DFT results

TaSnS2Se2, isolated sheet by revPBE -> density of states N(E) averaged over approximately EF ± 0.2 eV 0.399 states/eV per atom
Ti2ZnSn [Pmmm], at 1.5 GPa by GGA-PBEsol -> density of states N(E) averaged over approximately EF ± 0.2 eV 0.753 states/eV per atom, average Fermi velocity 3.261 10⁵ m/s
CrTiCN [R3m], -1% biaxial strain in the (0001) plane by WC (remark: not the ground state) -> density of states N(E) averaged over approximately EF ± 0.2 eV 0.753 states/eV per atom, average Fermi velocity 2.170 10⁵ m/s, DOS spin polarization near EF 39.97 %, largest single-site spin moment (m_max) 1.245 μ_B
nickel trialuminide (NiAl3) [R-3m], +1.5% biaxial strain in the (0001) plane by rev-vdW-DF2 -> density of states N(E) averaged over approximately EF ± 0.2 eV 0.320 states/eV per atom
Ir4CoAl3 [P3m1] by GGA-PBE -> density of states N(E) averaged over approximately EF ± 0.2 eV 0.620 states/eV per atom, DOS spin polarization near EF -6.19 %, largest single-site spin moment (m_max) 1.033 μ_B
Nb2Se5 [I4/mmm] by DFT-LDA -> density of states N(E) averaged over approximately EF ± 0.2 eV 0.528 states/eV per atom
MoGeSi [I4mm] by optB86b-vdW -> density of states N(E) averaged over approximately EF ± 0.2 eV 0.132 states/eV per atom
ZrWSSe3 [P3m1] by GGA-PBE (remark: doubtful) -> density of states N(E) averaged over approximately EF ± 0.2 eV 0.176 states/eV per atom
Cs2NaAgF6 [Fm-3m] by WC -> density of states N(E) averaged over approximately EF ± 0.2 eV 0.938 states/eV per atom
MnCoNi6 [P4/mmm] by optB86b-vdW -> density of states N(E) averaged over approximately EF ± 0.2 eV 1.198 states/eV per atom, DOS spin polarization near EF -64.84 %, largest single-site spin moment (m_max) 3.324 μ_B
ScYN2 [R-3m], on the lattice of ScInN2 by DFT-LDA -> density of states N(E) averaged over approximately EF ± 0.2 eV 0.037 states/eV per atom
Zr2AlN [P63/mmc], +2.4% biaxial strain in the (0001) plane by GGA-PBEsol -> density of states N(E) averaged over approximately EF ± 0.2 eV 0.395 states/eV per atom, strain energy 16.12 meV atom⁻¹, mean biaxial stress (tension positive) 6.593 GPa
Au6SnSb [Pmm2], on the lattice of Cu6SnSb by GGA-PBE -> density of states N(E) averaged over approximately EF ± 0.2 eV 0.223 states/eV per atom
TaPtTe4 [P2/m] by PBE+D3(BJ) -> density of states N(E) averaged over approximately EF ± 0.2 eV 0.600 states/eV per atom
Mn3Pt3Ni2 [P4mm], on the lattice of Mn3Co3Ni2 by DFT-LDA -> density of states N(E) averaged over approximately EF ± 0.2 eV 0.909 states/eV per atom
Pd4GeSi [P-6m2], at 6 GPa by revPBE -> density of states N(E) averaged over approximately EF ± 0.2 eV 0.484 states/eV per atom